Computed values

K2CdO2 (Pbcn), K_{i}; r2SCAN with HSE06 band edges; (+1/0) donor level above the valence band 2.67 eV; (+1/0) donor level below the conduction band 0.06 eV
Ag2PSe3 (P2_12_12_1), N_{Se}, 4a (0.24, 0.2, 0.79); r2SCAN with HSE06 band edges (remark: further charges may be stable); (0/−1) acceptor level above the valence band 0.38 eV; (0/−1) acceptor level below the conduction band 1.50 eV
MgHf2O5 (Cmcm), Mg vacancy; r2SCAN with HSE06 band edges; (−1/−2) double acceptor level above the valence band 2.25 eV; (−1/−2) double acceptor level below the conduction band 4.20 eV
SrSi2O5 (Cmce), (112) surface, ending in half a plane of O over SiO2, from the bulk band edges; HSE06; VBM depth below vacuum 7.43 eV
Ba2AlNbO6 (Fm-3m), O_{i}; r2SCAN with HSE06 band edges; E_ZPL (hole capture, initial charge -1) 3.53 eV; reorganisation energy λ for hole capture by a centre of charge -1 2.14 eV; ⟨ħω⟩ (h⁺ capture, initial q = -1) 38 meV; lower bound on the HR factor for hole capture at charge -1 55.6; classical barrier for nonradiative hole capture in charge state -1 0.22 eV; free-to-bound emission peak (radiative hole capture, initial q = -1) 1.39 eV
alphaII-VO(PO4), Vac_{V}; r2SCAN+rVV10 with HSE06 band edges (remark: further charges may be stable); ZPL of the conduction-band-to-defect transition (initial charge state 0) 1.63 eV; relaxation energy for electron capture in charge state 0 0.86 eV; emission maximum assuming radiative electron capture by a center of charge 0 0.77 eV; PL band width W(300 K) for electron capture by the 0 state 0.67 eV
Pt3RhSe8 (R-3m); r2SCAN+rVV10; net magnetisation M of the isolated layer 0.83 μB per formula unit; monolayer thickness between outermost atomic centers 2.71 angstrom; strain ε of the layer when freed from the bulk -1.4 %; center-to-center distance between adjacent layers in the bulk 5.54 angstrom; shortest interlayer contact 3.60 angstrom
TiNiP (Pnma), neutral V_{Ti}, Ti-rich regime; r2SCAN; defect formation enthalpy ΔHf 2.27 eV
GaN1−xAsx (x = 0.071) (P6_3mc), configurationally random alloy; r2SCAN; mixing enthalpy 95.3 meV atom⁻¹; mixing enthalpy interaction parameter 2.873 eV per shared site; volumetric mass density 6.09 g/cm^3; deviation from Vegard's law, (V − V_Vegard)/V_Vegard -0.1 %
TlCu2S2(0 0 1) surface (I4/mmm), terminated by half a plane of Tl, with S beneath; r2SCAN; outward shift δz of outer Tl atoms with respect to mid-slab -0.46 angstrom
SnI2(1 0 0) surface (C2/m), I-terminated, with I and Sn beneath, from the bulk band edges; HSE06; electron affinity χ 3.83 eV
BaPt4Ge12 (Im-3), Ge and Pt on each other's sites, charge: 0; r2SCAN; swap energy ΔE_swap for two nearby atoms 1.34 eV
Zn7P10 (Fdd2), Si_{P}, Wyckoff site 16b, x = 0.05, y = 0.37, z = 0.6, growth conditions minimizing the defect formation energy; r2SCAN with HSE06 band edges; ΔEf(q = +1) with the Fermi energy at the VBM 0.98 eV; ΔEf(q = 0) with the Fermi energy at the VBM 1.47 eV; ΔEf(q = -1) with the Fermi energy at the VBM 1.99 eV
T2-V5SiB2(0 0 1) surface, Si-terminated, with 2 V beneath and, on the other side, terminated by 2 V, with VB2 beneath; r2SCAN; average surface energy of the two slab faces 3.18 J m-2; average isotropic surface stress (positive = tensile) 2.6 N/m
InGaZnO4 (P2/m), Hf_{In}-V_{In} pair, alloy in an ordered configuration; r2SCAN (remark: Hf_In–v_In can rearrange into a lower defect); metastable (0/−1) acceptor level above the valence band 0.06 eV
β-Mo2N, cobalt dissolved at low concentration; r2SCAN (remark: it replaces Mo); solution enthalpy at the solid solubility limit 0.70 eV; volume change -2.5 Å³ per solute atom; magnetic moment m of the solute 1.7 μB